DFT results

N8Pb3Si3 (R3, #146), using the Ge3Si3N8 cell parameters / HSE06@PBE / theoretical band gap: 2.18 eV
GeSiTi2 (P-6m2, #187), (0001)-plane biaxial strain: -2.4%, cell clamped out of plane / optB88-vdW / theoretical band gap: 0.00 eV
AsGa3P2 (Imm2, #44) / HSE06@PBE / theoretical band gap: 2.13 eV
tin(II) oxide, 2D slab / rSCAN / theoretical band gap: 3.37 eV